## TiO2:Al,Ta (rutile, 2 Al_Ti + 2 Ta_Ti in 8 f.u.), lowest arrangement found, stress-free, space group Imma
r2SCAN+rVV10 results
remark: not checked against measurements
fractional contribution of oxygen to the valence band edge: 0.98
Ti character of the CBM: 0.83
O character of the CBM: 0.09
Ta character of the CBM: 0.06

## 1T-HfS2 (space group P-3m1, No. 164), interstitial Cl, Δμ_i = 0 for all elements, relative to the elemental phases
HSE06 hybrid DFT results
remark: a lower state may be missing; the guest may have taken a host atom's site; not checked against measurements
formation energy (E_F = E_g/2): 1.00 eV
stable charge state q at midgap E_F: 1 e
ΔE_f(q = +1) with the Fermi energy at the VBM: 0.09 eV

## amorphous Ga-Zn-O with Ga:Zn = 5:1, O atom (bonded to 3 Ga; 3.48 Å from the defect) at interstitial H (charge -1; as a hydroxyl; nearest metals Zn at 2.4 Å, Ga at 2.4 Å, Ga at 2.9 Å, Ga at 3.1 Å and Ga at 3.6 Å)
r2SCAN meta-GGA results
remark: such values missed their lab check; a learned potential made the glass; metals trap two of the electrons, and in HSE06 such forms are almost never as stable as charge +1; includes a lasting rearrangement of the glass
oxygen-17 quadrupolar coupling C_Q: 5.24 MHz
EFG asymmetry parameter η: 0.09

## In4PbBi3 (space group I4/mcm, No. 140), geometry optimized at the r²SCAN level
PBEsol + Boltzmann transport with a constant mean free path results
remark: the same calculation in r2SCAN missed its lab check; without dispersion, so weakly bound layers or chains may lie too far apart; so anisotropic that a polycrystal's value can lie far from the mean
apparent carrier concentration from the magnitude of the mean Hall coefficient at 295 K: 0.892 ×10²² cm⁻³
Hall mobility at 295 K divided by the mean free path in nm: 3.09 cm² V⁻¹ s⁻¹